Simulation summary

1. 4H-SiC, complex formed by an As-for-Si substitution and a vanadium-for-Si substitution, 4H polytype, charge 0, spin 1, on the hexagonal site of Si and the quasi-cubic site of Si, about Cs symmetry, nucleus: Si with 4 C at 1.85 to 1.91 Å, 3.01 Å from the atom with the most spin: HSE06 (remark: the isotropic part lacks core polarization) isotropic ²⁹Si hyperfine coupling a -18.0 MHz, axial ²⁹Si hyperfine coupling b (A∥ = a + 2b) -1.00 MHz
2. Si2N2O (space group Cmc21), C on N's site next to P on Si's site, charge +1, spin 1/2, about C1 symmetry, nucleus: Si with 1 O at 1.69 Å and 3 N at 1.71 Å, 4.29 Å from the atom with the most spin: DD-PBE0 on HSE06 geometries (remark: the isotropic part lacks core polarization) isotropic ²⁹Si hyperfine coupling a -3.96 MHz, axial ²⁹Si hyperfine coupling b (A∥ = a + 2b) -0.75 MHz
3. diamond cubic Si (space group Fd-3m), S$_\text{Si}$–F$_\text{i}$ complex, charge 0, spin 1/2, about Cs symmetry, nucleus: Si with 4 Si at 2.36 to 2.37 Å, 5.88 Å from the atom with the most spin, mean of 3 alike: DD-PBE0 on HSE06 geometries (remark: probably depends on the cell's size; sensitive to the k-mesh; the isotropic part lacks core polarization) isotropic ²⁹Si hyperfine coupling a -19.5 MHz, axial ²⁹Si hyperfine coupling b (A∥ = a + 2b) -0.30 MHz
4. zinc-blende Si$_{0.5}$Ge$_{0.5}$, Cr$_\text{i}$, an ordered alloy, charge +1, spin 5/2, about Td symmetry, nucleus: Si with 4 Ge at 2.40 Å, 4.62 Å from the atom with the most spin, mean of 12 alike: DD-PBE0 on HSE06 geometries (remark: the isotropic part lacks core polarization) isotropic ²⁹Si hyperfine coupling a -3.05 MHz, axial ²⁹Si hyperfine coupling b (A∥ = a + 2b) -0.20 MHz
5. beta-Si$_{3}$N$_{4}$, Tc$_\text{Si}$, charge -2, spin 1/2, about C1 symmetry, nucleus: Si with 4 N at 1.65 to 1.78 Å, 2.6 Å from the atom with the most spin: DD-PBE0 on HSE06 geometries (remark: the isotropic part lacks core polarization) isotropic ²⁹Si hyperfine coupling a -6.00 MHz, axial ²⁹Si hyperfine coupling b (A∥ = a + 2b) -1.17 MHz